At the r2SCAN+D3(BJ) level, I8Br3Cl [P1] shows a formation energy of -0.37 eV/atom.

According to WC, trigonal Ba2CaSrTaNbO9 [P3m1, trigonal] (remark: doubtful: it includes the strain energy of another functional's geometry) has a formation energy of -2.96 eV/atom.

According to DFT (PBEsol), rhombohedral cesium potassium lead oxide (CsK3Pb4O6) [R3, rhombohedral] has a formation energy of -1.27 eV/atom.

At the RPA@r2SCAN level, monoclinic yttrium tungsten nitride (YWN3) [P21/m, monoclinic] (remark: doubtful: it includes the strain energy of another functional's geometry) shows a formation energy of -0.99 eV/atom.

As measured, SiO2 (P3221) has a formation enthalpy of -911 kJ/mol (α quartz, 298.15 K). According to DFT-LDA, alpha-quartz SiO2 [P3221] (remark: doubtful: it includes the strain energy of another functional's geometry) has a formation energy of -3.15 eV/atom.

At the r2SCAN meta-GGA level, hexagonal yttrium hafnium nitride (YHfN) [P-6m2, hexagonal] shows a formation energy of -1.15 eV/atom.

At the PET-OMat-S (machine-learned potential) level, tetragonal yttrium scandium selenide (YScSe2) [P4/mmm, tetragonal] shows a formation energy of -1.65 eV/atom.

According to DFT (PBEsol), tetragonal TaAgCo2 intermetallic [P4/mmm, tetragonal] has a formation energy of 0.01 eV/atom.

According to HSE06 hybrid DFT, orthorhombic calcium aluminum sulfide (Ca2Al2S5) [Ima2, orthorhombic] has a formation energy of -1.63 eV/atom.

At the HSE06 hybrid DFT level, Sr2Cd3O5 [Immm] shows a formation energy of -1.62 eV/atom.

According to DFT (PBEsol), monoclinic lithium lanthanum ruthenium oxide (LiLa2RuO6) [P21/c, monoclinic] (remark: not the ground state) has a formation energy of -2.56 eV/atom.

According to r2SCAN meta-GGA, CdSnZn2Te4 [I-4] has a formation energy of -0.37 eV/atom.